Formula, Space group, Functional, Remark, Heat of formation [eV per atom]
Sc6Pb2S, "P-3m1, No. 164", PBEsol, -, -0.69
Cd5HgS3Te2Se, Cm, LDA, doubtful: it includes the strain energy of another functional's geometry, -0.45
Sr4Cu4ScAl3N4, "I4mm, No. 107", SOGGA11, doubtful: it includes the strain energy of another functional's geometry, -0.36
TaMoRuCo4Rh, "Amm2, No. 38", PBEsol, -, -0.21
ordered NaBr0.2I0.8, "I4/mmm, No. 139", r²SCAN, -, -1.65
RbNa2Bi, Pmmn, PBEsol, -, -0.38
Cs2InCrI3Cl3, "Fmm2, No. 42", optPBE-vdW, doubtful: it includes the strain energy of another functional's geometry, -1.44
RhZn, "Pm-3m, No. 221", BLYP, doubtful: it includes the strain energy of another functional's geometry, -0.34
La4Al3O10, "I4/mmm, No. 139", OFR2, doubtful: it includes the strain energy of another functional's geometry, -3.37
W2ReS3Se3, "Cm, No. 8", r2SCAN+D3(BJ)-ATM, doubtful: it includes the strain energy of another functional's geometry, -0.62
Ba4CaAg, "P4/mmm, No. 123", r²SCAN, -, -0.06
Ti2Ta, "P6/mmm, No. 191", r²SCAN, -, 0.06
MgAg2Cu, "I4/mmm, No. 139", LDA, doubtful: it includes the strain energy of another functional's geometry, -0.09
Nb4Sn3, "I4/mmm, No. 139", PET-OMat-S (machine-learned potential), -, -0.12
ScNi2Sb, "P63/mmc, No. 194", SevenNet-l3i5 (machine-learned potential), -, -0.61
LaPS, Pnma, PET-OMat-S (machine-learned potential), -, -1.67